Computed values

r2SCAN gives a Ga atom (with a share of the trapped electrons; neighbours O at 1.91, 1.91 and 1.94 Å; nearest metal Ga at 2.49 Å; 1.78 Å from the defect) at an O vacancy holding one H (charge -1; as H on metal; the missing O was bonded to 2 Ga and 1 Zn; nearest metals Ga at 1.2 Å, Ga at 1.8 Å, Zn at 2.1 Å, Ga at 3.4 Å and Ga at 3.7 Å) in amorphous Ga-Zn-O with Ga:Zn = 1:1 (remark: a learned potential made the glass; metals trap two of the electrons) a defect-induced increase in the s-electron population of the atom's sphere of 0.12. r2SCAN gives an In atom (with a share of the trapped electrons; neighbours O at 2.08, 2.10, 2.11 and 2.20 Å; nearest metal In at 2.86 Å; 2.07 Å from the defect) at an O vacancy (charge 0; the missing O was bonded to 2 In and 1 Zn; nearest metals In at 1.8 Å, Zn at 2.0 Å, In at 2.1 Å, In at 3.5 Å and Ga at 3.5 Å) in amorphous phase of In-Ga-Zn-O with 4:2:3 cation stoichiometry (remark: a learned potential made the glass) a defect-induced increase in the s-electron population of the atom's sphere of 0.05. r2SCAN gives a Ga atom (with a share of the trapped electrons; neighbours O at 1.88, 1.91, 2.04 and 2.12 Å; nearest metal In at 2.75 Å; 2.75 Å from the defect) at interstitial H (charge -1; as a hydroxyl; nearest metals Zn at 2.4 Å, Zn at 2.4 Å, Zn at 2.4 Å, Ga at 2.6 Å and In at 2.7 Å) in amorphous phase of In-Ga-Zn-O with 5:1:6 cation stoichiometry (remark: a learned potential made the glass; it may ionize in a larger cell; metals trap two of the electrons, and in HSE06 such forms are almost never as stable as charge +1; includes a lasting rearrangement of the glass) a defect-induced increase in the s-electron population of the atom's sphere of 0.09. r2SCAN predicts that a Ga atom (with a share of the trapped electrons; neighbours O at 1.91, 1.93 and 1.98 Å; nearest metal Ga at 2.45 Å; 2.26 Å from the defect) at an O vacancy holding one H (charge -1; as H on metal; the missing O was bonded to 2 In and 2 Ga; nearest metals Ga at 2.3 Å, In at 2.3 Å, Ga at 2.5 Å, In at 2.7 Å and Ga at 2.8 Å) in amorphous In-Ga-O with In:Ga = 1:1 (remark: a learned potential made the glass; it may ionize in a larger cell; metals trap two of the electrons, and in HSE06 such forms are almost never as stable as charge +1) has a defect-induced increase in the s-electron population of the atom's sphere of 0.14. r2SCAN gives an In atom (with a share of the trapped electrons; neighbours O at 2.16, 2.22, 2.26 and 2.28 Å; nearest metal In at 2.87 Å; 1.91 Å from the defect) at an O vacancy with one H 2.3 Å away (charge -1; as H on metal; the missing O was bonded to 3 In; the metals nearest to the vacant site are In at 1.5 Å, In at 1.9 Å, In at 2.3 Å, In at 3.1 Å and In at 3.5 Å) in amorphous phase of In-Ga-Zn-O with 10:1:1 cation stoichiometry (remark: a learned potential made the glass; it may ionize in a larger cell; metals trap two of the electrons, and in HSE06 such forms are almost never as stable as charge +1) a defect-induced increase in the s-electron population of the atom's sphere of 0.14. r2SCAN predicts that an In atom (with a share of the trapped electrons; neighbours O at 2.10, 2.14 and 2.15 Å; nearest metal Zn at 2.64 Å; 2.72 Å from the defect) at interstitial H (charge -1; as a hydroxyl; nearest metals Zn at 2.2 Å, Zn at 2.4 Å, Zn at 2.5 Å, In at 2.7 Å and In at 2.7 Å) in amorphous In-Zn-O with In:Zn = 1:2 (remark: a learned potential made the glass; metals trap two of the electrons, and in HSE06 such forms are almost never as stable as charge +1; includes a lasting rearrangement of the glass) has a defect-induced increase in the s-electron population of the atom's sphere of 0.15. r2SCAN predicts that an In atom (with a share of the trapped electrons; neighbours O at 2.07, 2.14 and 2.18 Å; nearest metal In at 2.84 Å; 3.03 Å from the defect) at interstitial H (charge -1; as a hydroxyl; nearest metals Ga at 2.3 Å, Ga at 2.3 Å, Zn at 2.8 Å, Zn at 3.0 Å and In at 3.0 Å) in amorphous phase of In-Ga-Zn-O with 1:2:1 cation stoichiometry (remark: a learned potential made the glass; metals trap two of the electrons, and in HSE06 such forms are almost never as stable as charge +1; includes a lasting rearrangement of the glass) has a defect-induced increase in the s-electron population of the atom's sphere of 0.13. r2SCAN predicts that a Ga atom (with a share of the trapped electrons; neighbours O at 1.84, 1.89 and 1.92 Å; nearest metal Ga at 2.45 Å; 1.56 Å from the defect) at an O vacancy (charge 0; the missing O was bonded to 2 Ga and 1 Zn; nearest metals Ga at 1.6 Å, Ga at 1.6 Å, Zn at 2.3 Å, Ga at 2.9 Å and Ga at 3.2 Å) in amorphous Ga-Zn-O with Ga:Zn = 5:1 (remark: a learned potential made the glass) has a defect-induced increase in the s-electron population of the atom's sphere of 0.08.